Compound & Space group & Case & Functional & Remark & Result \\
\hline
(2×2)-O/Ru(0001) (0.25 ML, hcp hollow) & - & N atom (in C6H18N3Ti; bonded to 2 C and Ti, and to Ru of the surface) of the adsorbed product of the step Ti(NMe2)4 → Ti(NMe2)3* + NMe2*, adsorbate coverage of 0.99 per nm² & PBEsol ΔSCF on r²SCAN+rVV10 geometries & not checked against measurements; the product may have lower forms & ΔBE(N 1s) relative to N bound to 2 C and Ti in TDMAT vapor, with the surface's pre-adsorption work function φ added 0.63 eV \\
bixbyite In2O3 & Ia-3 & Ni on In's site, charge -1, spin 1, on the In site with 6 O at a mean 2.18 Å, about S6 symmetry, nucleus: O with 3 In at 2.11 to 2.19 Å and 1 Ni at 2.15 Å, 2.15 Å from the atom with the most spin, mean of 6 alike & PBEsol on HSE06 geometries & - & isotropic part of the ¹⁷O hyperfine tensor -17.6 MHz; ¹⁷O dipolar hyperfine coupling T (A∥ = a$_{iso}$ + 2T) -6.08 MHz; ¹⁷O C$_{Q}$ 1.39 MHz; Voronoi spin population of the atom 0.072 electrons \\
surface reaction RhHF$_{5}$(ads) + H(ads) → RhF$_{5}$(ads) + H$_{2}$(ads) on Rh(111) & - & - & RPBE//rev-vdW-DF2 & this method puts whole depositions too far uphill & reaction energy with each species adsorbed separately -0.35 eV \\
bare TiN(100) & - & reaction Ru(dmbd)(CO)3 → Ru(dmbd)(CO)2* + CO* (Ru(dmbd)(CO)3 = tricarbonyl(2,3-dimethylbutadiene)ruthenium) at a full inhibitor layer of butanal (bound by butanal → C4H7O* + ½ H2; 5.6 per nm²), less one molecule per cell,, 1.78 nm² cell & optB88-vdW//r²SCAN+rVV10 & not checked against measurements; a higher saddle may lie on the way; a spectator ligand has slipped on or left its metal; from a constrained structure, not a true saddle & ΔE$_{TS}$ (vs. separated reactants) 1.40 eV; increase in TS energy caused by the inhibitor, relative to the uninhibited surface, each at its best site 2.24 eV \\
single copper adatom on copper (100) with germanium on a quarter of the top-layer lattice sites & - & - & DFT-PBEsol & the same calculation in r2SCAN+rVV10 missed its lab check on metal adatoms; the added element's arrangement is assumed & adatom adsorption energy E$_{ads}$ (gas-phase atom as zero, negative if bound) -3.166 eV \\
first transition state in the aqueous cleavage of the Si-O bond of Si-OH at a corner of the cage Si4O6, whose other corners bear H (a cluster model of SiO2) by HF2⁻ & - & 3 further explicit waters, etchant at 1 mol/L, associative path; at this point: Si-F forms and H transfer & ωB97M-V/SMD//B3LYP-D4 & - & WBI of the Si–O bond to the leaving group 0.85; net atomic charge of the silicon centre from intrinsic atomic orbitals 1.89 e; partial charge on the leaving oxygen from intrinsic atomic orbital analysis -0.90 e; forming-bond Si–F Wiberg index 0.21 \\
a-InGaZnO (In:Ga:Zn = 2:1:3) & - & Zn atom (bonded to 4 O; 3.29 Å from the defect) at interstitial H (charge -1; as H on metal; nearest metals In at 1.8 Å, In at 2.5 Å, In at 2.9 Å, In at 3.2 Å and Zn at 3.3 Å) & DFT (r2SCAN) & such values missed their lab check; a learned potential made the glass; usually not the lowest form at this charge & ⁶⁷Zn C_Q -8.9 MHz; quadrupolar asymmetry parameter η$_{Q}$ 0.56 \\
the gas-phase dissociative electron attachment e⁻ + SO2Cl2 → SOCl2⁻ + O & - & - & B2GP-PLYP-D3(BJ)//ωB97X-D3(BJ) & not checked against measurements & thermochemical reaction threshold ΔE(0 K) 1.39 eV \\
breakup of the free negative ion GaO(OH)⁻ into Ga(OH) and O⁻ fragments & - & - & ωB97M-V//ωB97X-D3(BJ) & not checked against measurements & energy of dissociation at 0 K 2.84 eV \\
Pt cluster with 6 atoms on Ta(110) & - & lowest total energy among the structures sampled, no cluster-surface reaction & RPBE & the same calculation in r2SCAN+rVV10 missed its lab check & energy gain per atom on clustering of isolated adatoms (positive if clustering is favourable) -0.08 eV; energy cost of splitting off one atom as an isolated adatom -0.06 eV; per-atom energy with the bulk metal as zero -1.61 eV; E$_{b}$/n relative to isolated gas-phase atoms (positive = bound) 6.44 eV; binding energy relative to separate adsorbed clusters of 4 and 2 atoms (positive if bound) 0.05 eV; binding energy relative to separate adsorbed clusters of 3 and 3 atoms (positive if bound) 0.11 eV \\
substitutional N at the O site in amorphous InGaZnO$_{4}$ & - & O site, original bond lengths 1.91 Å (Zn) and 2.16, 2.16, 2.29 Å (In) & HISS & a learned potential made the glass; not checked against measurements, and a related check on crystals missed; one site in one model & trap depth E$_{c}$ − E$_{t}$ (1-/1+) 1.55 eV; trap level E$_{t}$ − E$_{v}$ (1-/1+) 1.88 eV \\
h-BN & - & Re dopant on a B site, best-case growth conditions for incorporation, μ_Re = 0 eV and μ_B = -1.77 eV with the elemental standard states as zero & r²SCAN+rVV10 with HSE06 band edges & not converged with the cell's size; not checked against measurements & energy of formation for net charge +1 with the electron chemical potential at the VBM 4.24 eV; energy of formation for net charge 0 with the electron chemical potential at the VBM 6.52 eV; energy of formation for net charge -1 with the electron chemical potential at the VBM 10.50 eV; energy of formation for net charge -2 with the electron chemical potential at the VBM 15.61 eV; formation energy (E$_{F}$ = E$_{g}$/2) 6.52 eV \\